{"formula": "TeO₃(123̄2) (R3̄c) with an IrO₂(110) (P4₂/mnm) overlayer", "xc": "r2SCAN+rVV10 with HSE06 band edges", "remark": "this method failed a lab check: a barrier's change between two metals on one substrate", "electron barrier [eV]": 0.743, "hole barrier [eV]": 2.40}
{"formula": "In₀.₅₆₂₅Ga₀.₄₃₇₅As₀.₀₆₂₅Sb₀.₉₃₇₅/In₀.₁₂₅Al₀.₈₇₅As₀.₄₃₇₅Sb₀.₅₆₂₅ heterostructure grown on In₀.₁₂₅Al₀.₈₇₅Sb(001)", "xc": "HSE06+SOC", "electron barrier from the first layer into the second [eV]": 0.500, "hole barrier from the first layer into the second [eV]": 0.488, "theoretical first layer's gap [eV]": 0.190, "theoretical second layer's gap [eV]": 1.18}
{"formula": "P63/mmc MoSe2(0001) on R-3m MgB9N(10-11), fit 2", "xc": "r2SCAN+rVV10 with HSE06 band edges", "valence offset (film less substrate) [eV]": -0.0427, "conduction offset (film less substrate) [eV]": -0.995}
{"formula": "La₂Co₃Si₅", "sg": "Ibam", "xc": "DFT (r2SCAN)", "energy of formation [eV per atom]": -0.62}
{"formula": "Fm-3m Al(100) on I4/mmm SnF4(001)", "xc": "r2SCAN+rVV10", "shortest distance across [Å]": 1.88, "interface dipole [eV]": -2.48}
{"formula": "Lu₂Si₂O₇(110) (C2/m)/RbYS₂(112̄0) (R3̄m) junction", "xc": "r2SCAN+rVV10 with HSE06 band edges", "valence offset (film less substrate) [eV]": -2.15, "conduction offset (film less substrate) [eV]": 1.35}
{"formula": "interface between C₄₉-TiSi₂ and Ga₂AsSb(110)", "xc": "DFT (r2SCAN)", "interface energy [J/m²]": 0.861}
{"formula": "Li₂Se(111) (Fm3̄m)/Ge₂As₂Te₅(0001) (P3̄m1) stack", "xc": "r2SCAN+rVV10", "work of separation [J/m²]": 0.326, "shortest distance across [Å]": 3.08, "interface dipole [eV]": -0.406}
{"formula": "F-43m ZnSe(100) on F-43m GaAs(100), fit 2", "xc": "r2SCAN+rVV10", "shortest distance across [Å]": 2.39}
{"formula": "TiAl(001) (P4/mmm)/ZnO(101̄0) (P6₃mc) stack", "xc": "r2SCAN+rVV10", "remark": "this method failed a lab check: work of separation", "work of separation [J/m²]": 3.25}
{"formula": "CaSnO₃(010) (Pnma)/SrZnF₄(001) (I4₁/a) stack", "xc": "r2SCAN+rVV10", "work of separation [J/m²]": 1.70, "shortest distance across [Å]": 2.05, "interface dipole [eV]": -0.952}
{"formula": "1L-TiS₃ contacted by Tl(0001)", "xc": "r2SCAN+rVV10 with HSE06 band edges", "remark": "this method failed a lab check: a barrier's change between two contacts, against spectra", "electron barrier [eV]": 0.173, "hole barrier [eV]": 0.942}